First-principles data

rSCAN predicts that HfNiGe [Pnma] has an average DOS within approximately ±0.4 eV of the Fermi level of 0.351 states/eV per atom.
r²SCAN predicts that CaRhN [P4/mmm] has an average DOS within approximately ±0.4 eV of the Fermi level of 0.431 states/eV per atom.